Q: What does DFT (r2SCAN) give for monoclinic Zn₂Pb₂SeS₃ [Pm, No. 6]?
A: The calculated minimum direct band gap is 2.237 eV.

Task: estimate the DFT (PBEsol) result for monoclinic Cs₂CaCd₂Te₄ [C2/m, No. 12].
Answer: softest optical mode frequency at q = 0 (negative if unstable) 39.44 cm-1, average ε∞ 6.210 and n_avg (long-wavelength limit, mean over directions) 2.492

Task: estimate the MS1 result for rhombohedral RbK₄AuBi₂ [R3̄m, No. 166].
Answer: effective mass of electrons 0.16 mₑ

Task: estimate the MS2 result for cubic ScRuNiSn [F4̄3m, No. 216].
Answer: near-Fermi-level density of states (DOS, window half-width ≈ 0.2 eV) 0.788 states/eV per atom and average electron speed at the Fermi level 3.372 10⁵ m/s

Q: What does HSE06+D3 give for orthorhombic ICl [Cmcm, No. 63]?
A: The calculated VBM–CBM gap is 2.82 eV.

Task: estimate the DFT (PBEsol) result for MnPdNi2 [P4/mmm].
Answer: calculated VBM–CBM gap 0.00 eV

Q: What does DFT (r2SCAN) give for orthorhombic SnGe₅ [Imm2, No. 44] (+3% biaxial strain parallel to (010))?
A: The mean atomic volume is 25.9 A^3/atom.

Q: What does GFN1-xTB (tight binding) give for rhombohedral InAl₄P₅ [R3m, No. 160] (+0.5% biaxial strain parallel to (0001))?
A: The strain energy Es is 0.488 meV/atom and the mean in-plane stress σ∥ (positive = tensile) is 0.690 GPa.

Q: What does rMS-RPBEl give for rhombohedral KCa₂InBr₆ [R3, No. 146]?
A: The E_form is -1.72 eV atom⁻¹.

Q: What does DFT (PBEsol) give for orthorhombic Ag₄Zn₂InGa [Cmmm, No. 65]?
A: The mean atomic volume is 16.6 A^3/atom.

Task: estimate the DFT (PBEsol) result for AgAuSn2 [P4/mmm] (on the lattice of AgInSn2).
Answer: calculated VBM–CBM gap 0.00 eV

Q: What does DFT (r2SCAN) give for tetragonal SrIr₂In₂ [I4/mmm, No. 139] (remark: without LO-TO splitting)?
A: The highest-frequency Γ mode without LO–TO splitting is 207 cm-1.

Task: estimate the DFT (r2SCAN) result for tetragonal Mg₃TaPd₄ [P4/mmm, No. 123].
Answer: E_form -0.59 eV atom⁻¹

Q: What does DFT (r2SCAN) give for tetragonal CdAgCu [I4mm, No. 107]?
A: The near-Fermi-level density of states (DOS, window half-width ≈ 0.2 eV) is 0.261 states/eV per atom, the average electron speed at the Fermi level is 12.95 10⁵ m/s, the intraband plasma frequency ωp (isotropic average) is 9.066 eV, the basal-plane Drude plasma energy ħω_p is 9.303 eV, the ħω_p,c is 8.575 eV and the direction-averaged ρλ is 8.251 10⁻¹⁶ Ω m².

Task: estimate the LAK result for rhombohedral Mg₂SeTe [R3̄m, No. 166] (+0.5% axial strain in the [11̄00] direction).
Answer: mean atomic volume 23.9 A^3/atom

Task: estimate the rev-vdW-DF2 result for 4H-SnS2 [P63mc] (+2.25% shear strain between [1-100] and [0001]).
Answer: calculated minimum direct band gap 1.305 eV
Experiment gives unstrained SnS2 (CdI2 type, P-3m1) a smallest direct gap of 2.88 eV (single crystal, forbidden direct transitions, optical absorption).